vacancy-compensated Sr-doped Pca2₁ Hf$_{0.5}$Zr$_{0.5}$O$_{2}$, Sr on 6.25% of cation sites and vacancies on 3.12% of O sites, polar-phase (111) in-plane lattice, ε$_{∥}$ = -2%, this phase in its lowest-energy epitaxial orientation, single quasirandom Hf$_{15}$Zr$_{15}$Sr$_{2}$O$_{62}$ supercell; r²SCAN+rVV10; average volume per cation: 33.41 Å³; half the trace of the in-plane stress tensor (tensile positive): -7.0 GPa
wurtzite Zn0.67Mg0.33O with Se on 2.08% of the anion sites, stress-free, one quasi-random Zn32Mg16O47Se cell, lowest unconstrained path found for polarization reversal in 48 formula units; r²SCAN+rVV10; transition-state volume per cation: 24.16 Å³; lattice parameter ratio c/a of the transition-state structure: 1.574; calculated E$_{g}$ (at the transition state): 1.82 eV